First-principles data

| Crystal | Symmetry | System | Method | Total spin magnetic moment of the cell [Bohr magnetons] | Largest local spin magnetic moment μ$_{spin}$ [Bohr magnetons] |
|---|---|---|---|---|---|
| HoOH | F$\bar{4}$3m, #216 | N replacing O, 25% N | LDA | 17 | 4.110 |